| formula | space group | functional | average distance from the Br site to its 2 nearest neighbors [Å] |
|---|---|---|---|
| Sn2OBr2 | C2/m | r2SCAN+rVV10 | 2.940 |